Computed values

With HSE06 hybrid DFT, we obtain for a NbNi$_{2}$Si$_{2}$(100) slab [I4/mmm] (3.6 Å thick film) (remark: doubtful: it includes the strain energy of another functional's geometry) a surface energy of 2.46 J/m².
Calculations on a CsPb$_{2}$F$_{5}$(100) slab [I4/mmm] (11.8 Å thick film) with DFT-LDA (remark: doubtful: the cell's symmetry or starting geometry may have kept it from a lower structure) yield an ionization energy of 5.13 eV.
With MACE-MPA-0 (machine-learned potential), we obtain for a Rb(001) slab [I4/mmm] (21.3 Å thick film) (remark: doubtful) a surface energy of 0.05 J/m².
Calculations on the (010) surface of La3GaSi [P21/m] (4.9 Å film) with DFT (PBEsol) yield a surface energy of 0.93 J/m².
With SevenNet-l3i5 (machine-learned potential), we obtain for Ti$_{2}$NbAl$_{3}$ [P-3m1] (remark: without LO-TO splitting) a highest phonon wavenumber at q = 0 (without LO–TO splitting) of 378 cm-1.
Calculations on Zr$_{13}$Re$_{2}$Te$_{12}$ [I4] (middle pair) with TM yield a D(E) averaged from about 0.4 eV below to about 0.4 eV above E$_{F}$ of 0.580 states/eV per atom.
With DFT (PBEsol), we obtain for Cd$_{2}$Zn$_{2}$Hg$_{2}$S$_{5}$Te [P1] a hole effective mass (harmonic mean over directions) of 0.202 m0 and an E$_{mix}$ (ref. Cd$_{2}$Zn$_{4}$S$_{5}$Te and Cd$_{2}$Hg$_{4}$S$_{5}$Te, both P3) of 3.921 meV atom⁻¹.
Calculations on SnGe$_{2}$Si$_{4}$ [R3m] with GFN1-xTB (tight binding) yield a calculated energy separation between the highest filled and lowest empty states of 0.000 eV.